Calculated properties

| crystal | symmetry | lab value | functional | compression modulus [GPa] |
|---|---|---|---|---|
| ScTi2C2N | I4/mmm | - | r²SCAN | 239 |
| Cu3VO6 | Cmc21, #36 | - | r²SCAN+U | 59 |
| Mg4Si2O7(OH)2·H2O | Cm, #8 | - | r²SCAN+rVV10 | 73 |
| Mg2InRuO6 | R3 | - | r²SCAN | 159 |
| Ti5AlSb2 | I4/mcm, #140 | - | r²SCAN | 125 |
| NaFe4N4 | I4/m | - | PBEsol | 161 |
| Cu3ZnFe8O16 | P-4m2, #115 | - | r²SCAN+U | 177 |
| CsSrSb | P4/nmm, #129 | - | r²SCAN+rVV10 | 17 |
| TiFe2 | P63/mmc | - | r²SCAN | 147 |
| Co4Ni2Cu11 | R-3m | - | r²SCAN | 180 |
| ZrRuB2 | Pnma, #62 | - | r²SCAN | 244 |
| CuOs2O6 | Immm | - | r²SCAN+U | 219 |
| V7Tc7Ni3Al4B14 | Amm2 | - | r²SCAN | 265 |
| zinc metasilicate | Cm, #8 | ZnSiO3 (ilmenite): bulk modulus 216 GPa (K' assumed 4, static compression XRD) | r²SCAN | 77 |
| In3AlBi4 | P-43m, #215 | - | r²SCAN+rVV10 | 40 |
| AgZn2InS4 | I-42m, #121 | - | r²SCAN | 69 |
| Sr2BiFeO6 | P21/c, #14 | - | r²SCAN+U | 146 |
| TlCuFe2Se2S2 | P2, #3 | - | r²SCAN | 25 |
| Sc3TiPd4Sb4 | P-43m | - | r²SCAN+rVV10 | 112 |
| Tb3FeCr2Te4 | P4mm | - | r²SCAN | 61 |
| LiY2O2N | R3m, #160 | - | r²SCAN+rVV10 | 114 |
| HfW2O5 | Cmcm, #63 | - | r²SCAN+U | 155 |
| V2Se9 | C2/c, #15 | - | r²SCAN+rVV10 | 20 |
| Mg13Cd3Zn2Ni3O21 | Cm | - | r²SCAN+U | 171 |
| Be2SiON2 | Cmc21, #36 | - | r²SCAN | 228 |
| Sr2MoO4 | Pccn, #56 | - | r²SCAN+U | 132 |
| Mn3CoPd2 | P4/mmm, #123 | - | r²SCAN | 151 |
| manganese(II) nitrate | Pa-3, #205 | - | r²SCAN+U | 34 |
| Fe3O5 | P21/c | - | r²SCAN+U | 99 |
| Li5RuO4 | C2/m, #12 | - | r²SCAN | 86 |
| Rh2Pt3Zn3 | Pmmm | - | r²SCAN | 205 |
| Mn2Al2O7 | P-1 | - | r²SCAN | 234 |